Calculated properties

* (10-10) hexagonal yttrium nickel aluminum germanide Y3NiAl3Ge2 surface (P-62m), thickness t = 6.0 Å: DFT (PBEsol) WF 3.38 eV
* (001) tetragonal titanium manganese antimonide TiMnSb surface (P4/nmm), thickness t = 12.1 Å: WC WF 3.61 eV
* (11-20) hexagonal nickel carbide Ni3C surface (P6322), thickness t = 4.5 Å: HISS WF 4.78 eV
* (11-20) hexagonal lanthanum platinum arsenide LaPtAs surface (P-6m2), thickness t = 10.8 Å: DFT (r2SCAN) WF 3.64 eV
* (10-10) hexagonal Sc-Ti-Zn compound ScTi2Zn6 surface (P6/mmm), thickness t = 19.1 Å: OFR2 WF 4.50 eV
* NbPtCu (P-6m2), (11-20) surface, 10.8 Å film: hybrid DFT (HSE06) WF 4.59 eV
* LaYBi (I4/mmm), (001) surface, 8.9 Å film: hybrid DFT (HSE06) WF 2.58 eV
* rubidium palladium fluoride RbPdF6, (11-20)-oriented slab, ≈8-Å-thick layer with the outermost F substituted by Cl, indices in the ordered crystal's lattice basis: hybrid DFT (HSE06) WF 7.59 eV
* (100) monoclinic Ti-Mo compound TiMo8 surface (C2/m), thickness t = 6.0 Å: DFT (LDA) WF 3.87 eV
* (010) monoclinic hafnium niobium nickel silicide HfNbNiSi2 surface (C2/m), thickness t = 5.7 Å: DFT (r2SCAN) WF 4.35 eV
* (111) cubic yttrium aluminum oxide Y6Al2O surface (Fm-3m), thickness t = 21.8 Å: HISS WF 3.62 eV
* (11-20) trigonal Mg-Y-Au compound Mg3Y2Au4 surface (P-3m1), thickness t = 9.5 Å: MS0 WF 3.68 eV
* PtAu8Ag6 (R-3), (0001) surface, 11.6 Å film: DFT (PBEsol) WF 5.05 eV
* (100) monoclinic hafnium zirconium titanium nitride Hf3Zr2Ti2N7 surface (C2/m), thickness t = 9.8 Å: DFT (r2SCAN) WF 2.70 eV
* (101) tetragonal Ni-Bi compound NiBi4 surface (P4/nbm), thickness t = 9.0 Å: hybrid DFT (HSE06) WF 4.03 eV
* LaPdHg (P-62m), (10-10) surface, 13.4 Å film: hybrid DFT (HSE06) WF 3.06 eV